DFT results

RPBE run on LaRh6Ge4 [P-6m2], (20-21) surface finished: adsorption energy of N by RPBE = -0.10 eV, adsorption energy of O by RPBE = -0.31 eV, adsorption energy of N less that of O by RPBE = 0.22 eV
RPBE run on Rh6SiAsP [I4mm], (103) surface finished: adsorption energy of N by RPBE = 1.49 eV, adsorption energy of O by RPBE = 1.00 eV, adsorption energy of N less that of O by RPBE = 0.49 eV